First-principles data

Within transition-state theory on HSE06-D3(BJ)//r2SCAN+rVV10, the reaction SiHCl3(g) → SiHCl2* + Cl* (dissociative adsorption; the two halves go to the two atoms of one dimer) at whichever two nearby dimer atoms give the lowest path (bare Si and bare Si) on biaxially strained (−3.0%) clean Si(001)-(2×1) (slab model with a 2.22 nm² lateral cell) (remark: r2SCAN+rVV10 missed its lab check on barriers) is found to have a log₁₀ of the first-order rate constant for reaction from the adsorbed state, in s⁻¹, at 800 °C of 11.1 and a log₁₀ of the first-order rate constant for reaction from the adsorbed state, in s⁻¹, at 1000 °C of 11.2.
Within harmonic transition-state theory on optB88-vdW//rev-vdW-DF2, the H-elimination step cyclo[C(CHCH2)CHCHCHCH]* → cyclo[C(CHCH)CHCHCHCH]* + H* on an Ru(0001) slab (remark: the same calculation in rev-vdW-DF2 missed its lab check on barriers) is found to have a log10 of the forward rate constant in s⁻¹ at 200 °C of 9.0, a log10 of the forward rate constant in s⁻¹ at 300 °C of 9.7, a log10 of the forward rate constant in s⁻¹ at 400 °C of 10.2 and a log10 of the reverse rate coefficient in s⁻¹ per surface site at 300 °C, for unit coverages of the reacting species of 7.8.